Q: What does r2SCAN give for the oxygen-vacancy pair (Oᵢ–V_Al) in orthorhombic Al₂Ti in #65 (V_Al on the 2b site, cell setting with a < b) (remark: not checked against measurements)?
A: The relative formation energy of O (most stable site = 0) under extreme Al-rich conditions, at which a native defect forms at no energy cost is 1.28 eV, the relative formation energy of O (most stable site = 0) under extreme Ti-rich conditions, at which a native defect forms at no energy cost is 0.51 eV and the formation energy above that of the most favorable O site, for chemical potentials at the middle of their allowed range is 0.90 eV.

Q: What does RPBE give for the oxygen-vacancy pair (Oᵢ–V_Zr) in tetragonal Zr₂Si (dizirconium silicide) in #140 (remark: not checked against measurements)?
A: The relative formation energy of O (most stable site = 0) under extreme Zr-rich conditions, at which a native defect forms at no energy cost is 4.00 eV, the relative formation energy of O (most stable site = 0) under extreme Si-rich conditions, at which a native defect forms at no energy cost is 2.17 eV and the formation energy above that of the most favorable O site, for chemical potentials at the middle of their allowed range is 3.08 eV.

Task: estimate the r2SCAN result for the oxygen-vacancy pair (Oᵢ–V_Y) in hexagonal Al₃Y in #194 (remark: not checked against measurements).
Answer: relative formation energy of O (most stable site = 0) under extreme Al-rich conditions, at which a native defect forms at no energy cost 0.06 eV, relative formation energy of O (most stable site = 0) under extreme Y-rich conditions, at which a native defect forms at no energy cost 3.61 eV and formation energy above that of the most favorable O site, for chemical potentials at the middle of their allowed range 1.84 eV